formula  symmetry  system  method  remark  WF [eV]
Zr4InSiC2  P-6m2  (11-20) surface, 8.3 Å film  TM  -  3.0
rock-salt GaTe  Fm-3m  (001) surface, 14.5 Å film  LDA  -  4.9
(110) intermetallic Sr3Cu2In4 surface  C2/m  d_slab = 17.2 Å  AM05  doubtful: the cells may differ in a second way, such as a distortion that only some of them made, so their differences needn't come from the stated change  2.5
(100) intermetallic SrCo2Ga2 surface  I4/mmm  d_slab = 4.1 Å  PBEsol  -  3.4
Ca3Pd4Bi2  C2/m  (001) surface, 8.9 Å film  r2SCAN  -  2.7
(100) Ni6SiS2 surface  I4mm  d_slab = 6.9 Å  HSE06  -  4.9
gold indium antimonide Au3In5Sb  Imm2  (010) surface, d_slab = 20.9 Å  r2SCAN+D3(BJ)  -  4.2
RuCu5  C2/m  (100) surface, 3.8 Å film  r2SCAN+SOC  -  4.8